First-principles data

* intermetallic Ni₅Al₃ (space group Cmmm, No. 65), chemical (antisite) disorder, chemical long-range order 0.00 on a scale from 0 for random to 1 for ordered: GGA-PBEsol (remark: a cell changed shape, which a film might not allow) d_min(Al–Al) 2.48 Å, minimum interatomic distance r_min for Al-Ni pairs 2.32 Å, d_min(Ni–Ni) 2.36 Å
* (N, F) co-doped SrHfO₃ perovskite (1 N and 1 F on O sites per 8 f.u.), most favorable arrangement found, cell and ions relaxed, space group P1, referred to pseudo-cubic axes a ≤ b ≤ c: GGA-PBEsol (remark: the same calculation in r2SCAN+rVV10 missed its lab check) polar soft-mode frequency ωSM along a 125 1/cm, wavenumber of the soft transverse optical phonon polarised along b 205 1/cm, frequency of the soft mode polarized along c 135 1/cm, soft-mode fraction of the ionic dielectric constant along a 0.15, b-axis soft-mode contribution normalized to the b-axis ionic dielectric constant 0.14, relative contribution of the soft mode to the lattice dielectric constant along c 0.09
* MgO (space group Fm-3m), interstitial H, charge -1, no free-carrier scattering: r2SCAN + T-matrix and Boltzmann transport (remark: this method missed its lab check on dopants that give free carriers; the defect's scattering is probably a little low) κL at room temperature with 1 × 10¹⁷ defects/cm³ 53.8 W m⁻¹ K⁻¹, lattice component of the thermal conductivity at room temperature with 1 × 10¹⁸ defects per cm³ 53.6 W m⁻¹ K⁻¹, phononic thermal conductivity at room temperature with 1 × 10¹⁹ defects per cubic centimetre 51.7 W m⁻¹ K⁻¹, lattice thermal conductivity κL (300 K, 1e20 defects/cm³) 40.5 W m⁻¹ K⁻¹, lattice thermal conductivity at room temperature for a defect concentration of 1 × 10²¹ cm⁻³ 19.5 W m⁻¹ K⁻¹
* amorphous In₂O₃, O atom (neighbours In at 2.11 Å (which has 5 O), In at 2.26 Å (5 O), In at 2.26 Å (5 O), In at 2.62 Å (6 O); 2.75 Å from the defect) at an O vacancy (charge 0; the missing O was bonded to 3 In; nearest metals In at 1.5 Å, In at 2.0 Å, In at 2.3 Å, In at 3.4 Å and In at 3.6 Å): LAK ΔSCF on r2SCAN geometries (remark: not checked against measurements; a learned potential made the glass; it may ionize in a larger cell) O 1s core-level shift (CLS) from the mean O binding energy in the pristine film -0.06 eV
* MoO₂Br₂(a) → MoOBr₂(a) + O(a) on the Mo(111) facet: harmonic transition-state theory on r2SCAN+rVV10//rev-vdW-DF2 (remark: the same calculation in rev-vdW-DF2 missed its lab check on barriers; it probably has a faster way to split) log10(k1/s⁻¹), forward step, T = 200 °C 4.0, log10(k1/s⁻¹), forward step, T = 300 °C 5.6, log10(k1/s⁻¹), forward step, T = 400 °C 6.7, log10 of the reverse rate constant in s⁻¹ at 300 °C, per site at unit coverages 5.7, log10 of the reaction probability per incident gas molecule at 300 °C 0.0
* moly disilicide (space group I4/mmm, No. 139), substitutional W impurity at the Mo site: r²SCAN (remark: not checked against measurements) relative formation energy of W (most stable site = 0) under extreme Mo-rich conditions, at which a native defect forms at no energy cost 0.31 eV, relative formation energy of W (most stable site = 0) under extreme Si-rich conditions, at which a native defect forms at no energy cost 0.00 eV, formation energy relative to the most stable W site, at the midpoint of the chemical potential range 0.00 eV
* gaseous benzenethiol (PhSH), C atom (bonded to H and 2 C; C-C 1.39 Å; the higher in binding energy of 2 such; one of 2 alike), isolated molecular species: HSE06 ΔSCF on r2SCAN+rVV10 geometries binding energy Eb of the carbon 1s level with respect to the vacuum level on a scale anchored to one measured peak 290.42 eV, ΔBE(C 1s) vs. gas-phase CH₄ (reference C bonded to 4 H) -0.42 eV
* (012) twin boundary in the monoclinic phase of ZrO₂: GGA-PBEsol (remark: not checked against measurements; a lower structure may exist; may depend on the cell's size) work of separation (W_sep) 1.78 J m⁻²
* N loss from CH₃N* to give CH₃* and N* on the Si-terminated (210) facet of TiSi (axis convention b < c < a): harmonic transition-state theory on r2SCAN+rVV10//rev-vdW-DF2 (remark: the same calculation in rev-vdW-DF2 missed its lab check on barriers) log10(k1/s⁻¹), forward step, T = 200 °C -5.0, log10(k1/s⁻¹), forward step, T = 300 °C -1.8, log10(k1/s⁻¹), forward step, T = 400 °C 0.5, log10 of the reverse rate constant in s⁻¹ at 300 °C, per site at unit coverages -1.0
* hydrogenated amorphous silicon carbide (a-SiC:H, 42 at.% H, Si₄₀C₄₄H₆₀ cell), reaction Si-Si + H2O → Si-OH + H-Si of one molecule with one Si-Si bond, one 2.4 Å bond screened for low saddle-point energy, nearest neighbours 3 C plus 1 Si for the attacked Si and 3 C plus 1 Si for the leaving Si, whose remaining bonds lie 96°, 101° and 118° from this one: r2SCAN+rVV10 (remark: barely checked against measurements; the glass is a bond-switching model; other bonds change too; probably about 0.2 eV too low, to judge by coupled cluster on molecules) ΔE‡ (relative to the separated gas molecule and glass) 1.27 eV, energy barrier relative to the most stable pre-reaction complex at the bond 1.70 eV
* gas-phase dissociative electron attachment e⁻ + Si(O)MeF → SiMeF + O⁻: B2GP-PLYP-D3(BJ)//ωB97X-D3(BJ) (remark: not checked against measurements) 0 K thermochemical limit for the reaction 4.86 eV
* Ga₀.₇₅Sc₀.₂₅N:La (2.08 cat%), layered hexagonal structure with the layers fixed flat, fully relaxed Ga₃₅Sc₁₂LaN₄₈ supercell, one special quasi-random structure: HSE06 on r2SCAN+rVV10 geometries (remark: not checked against measurements) VBM relative to wurtzite, aligned at the anions 0.81 eV, conduction band minimum relative to that of the wurtzite phase, anion-aligned -0.12 eV